Computed values

LDA against the same mixture relaxed again predicts that CoGe₂ (Cmce) (compare: mixture) has an energy above the competing phase assemblage in the local-density approximation of -47 meV atom⁻¹.
LDA against the same mixture relaxed again gives Sn5Se4 (P21/c) (compare: mixture) an energy above the competing phase assemblage in the local-density approximation of 94 meV atom⁻¹.